Computed values

SrIrIn2Ga2 (Pmma, orthorhombic) | r2SCAN+SOC | density of states within about 0.4 eV of the Fermi level 0.273 states/eV per atom